Simulation summary

Task: estimate the DFT (LDA) result for rhombohedral ordered Mg₀.₅Zn₀.₅Se (space group #160) (+1.5% biaxial strain in the (0001) plane).
Answer: average volume per atom 23.9 Å3/atom

Q: What does DFT-PBE give for tetragonal RhAuPb₄ (space group #97) (-1% biaxial strain in the (001) plane)?
A: The unit cell dimension a is 7.043 Å, the length of lattice vector c is 5.916 Å, the mass per unit volume is 12.78 g/cm^3, the average nearest-neighbour interatomic distance is 3.005 Å, the minimum distance from Pb to its nearest neighbors is 3.029 Å and the maximum distance from Pb to its first-shell neighbors is 3.738 Å.

Q: What does DFT-PBE give for triclinic HfV₃Se₈ (space group #1)?
A: The net spin moment is 0.26 μB/atom.

Q: What does DFT (LDA) give for hexagonal boron antimonide (space group #187) (remark: doubtful: it includes the strain energy of another functional's geometry)?
A: The formation enthalpy is 0.89 eV per atom.

Q: What does DFT-PBE give for rhombohedral AgLiTa₂O₆ (space group #146) (on the lattice of NaLiTa2O6)?
A: The average nearest-neighbour interatomic distance is 2.008 Å and the ⟨d⟩ from the Ag site to its 6 NNs is 2.545 Å.

Experiment gives YAlO3 (perovskite, Pnma) a formation enthalpy of -1813.4 kJ/mol (298 K).
Task: estimate the revPBE result for tetragonal yttrium orthoaluminate (space group #140) (remark: doubtful: it includes the strain energy of another functional's geometry).
Answer: formation enthalpy -3.12 eV per atom

Task: estimate the DFT-PBE result for rhombohedral NaBiO₂ (space group #166) (+3% biaxial strain in the (10-10) plane).
Answer: unit cell dimension a 3.525 Å, length of lattice vector c 17.72 Å, mass per unit volume 6.742 g/cm^3, average nearest-neighbour interatomic distance 2.455 Å, minimum distance from Bi to its nearest neighbors 2.432 Å and maximum distance from Bi to its first-shell neighbors 2.464 Å

Task: estimate the DFT-PBEsol result for hexagonal AlCu (space group #187) (on the lattice of TiCu).
Answer: density of electronic states g(E) within roughly 0.2 eV on either side of the Fermi level 0.285 states/eV per atom and mean Fermi speed 9.406 10⁵ m/s

Task: estimate the DFT (r2SCAN) result for LaLuAl2O6 (space group P4/mmm) (at 10 GPa) (remark: doubtful).
Answer: orientationally averaged effective hole mass (harmonic average) 0.873 mₑ

Task: estimate the DFT-PBE result for orthorhombic HoCr₂BP (space group #63).
Answer: unit cell dimension a 3.754 Å, unit-cell parameter b 10.45 Å and length of lattice vector c 7.101 Å

Task: estimate the DFT (LDA) result for a two-dimensional structure of cadmium(II) oxide (remark: doubtful).
Answer: work function 4.84 eV

Task: estimate the CHGNet 0.3.0 (machine-learned potential) result for rhombohedral CdZnSi₂O₆ (space group #146) (+3% uniaxial strain along [1-100], other dimensions held).
Answer: strain energy per atom 8.414 meV atom⁻¹ and σ_uniaxial (tensile > 0) 8.112 GPa